DFT results

Q: What does DFT (PBE) give for CaGdAlO4 in Cmc21?
A: The magnetization M is 0.0 μB/atom.

Q: What does HSE06 hybrid DFT give for PtLiKTe2 in P21/m, No. 11?
A: The calculated E_g^dir is 1.86 eV.

Task: estimate the r2SCAN meta-GGA result for RhSb in P63/mmc, No. 194.
Answer: formation energy -0.5 eV per atom

Task: estimate the r2SCAN+U result for KMn4NCl6 in F-43m.
Answer: maximum local magnetic moment 3.90 μB, J_s 0.00 T and FM stabilisation energy against the most favourable competing order -129 meV per magnetic atom

Task: estimate the r2SCAN+D4 result for PtLi2I4 in Cmcm, No. 63.
Answer: mean atomic volume 32 A^3/atom

Q: What does DFT (PBE) give for MnYO4 in I41/amd, No. 141?
A: The calculated E_g^dir is 1.04 eV.

Q: What does HSE06 hybrid DFT give for Rb2KYF6 in Fm-3m?
A: The mean atomic volume is 21 A^3/atom.

Task: estimate the r2SCAN meta-GGA result for CuHfSiSb in P4/nmm, No. 129.
Answer: mean atomic volume 18 A^3/atom

Q: What does r2SCAN meta-GGA give for double perovskite InBa2SbO6?
A: The mean atomic volume is 14 A^3/atom.

Task: estimate the r2SCAN meta-GGA result for PdUAs in P63/mmc, No. 194.
Answer: formation energy -0.9 eV per atom

Task: estimate the HSE06 hybrid DFT result for Ga5P3Se3 in I212121, No. 24.
Answer: calculated E_g^dir 2.00 eV and mass density 4.54 g/cc

Task: estimate the r2SCANh result for Sc2CaS4 in Pnma, No. 62.
Answer: calculated E_g^dir 2.26 eV, mass density 2.95 g/cc and energy relative to competing phases -6 meV atom⁻¹

Q: What does r2SCAN meta-GGA give for CrGe in Amm2, No. 38?
A: The mean atomic volume is 16 A^3/atom.

Q: What does r2SCAN meta-GGA give for CaNi3Mn4O12 in R3?
A: The mass density is 5.32 g/cc, the energy relative to competing phases is 35 meV atom⁻¹ and the atomization energy per atom is 5.09 eV per atom.

Task: estimate the r2SCAN+rVV10 result for CsNO2 in P3121, No. 152.
Answer: mass density 3.87 g/cc, energy relative to competing phases 0 meV atom⁻¹ and atomization energy per atom 3.87 eV per atom
In experiments on CsNO2 (cubic, Pm-3m), the density is 3.5 g/cm³.

Q: What does r2SCAN meta-GGA give for NaAsSeS in Cc, No. 9?
A: The magnetization M is 0.0 μB/atom.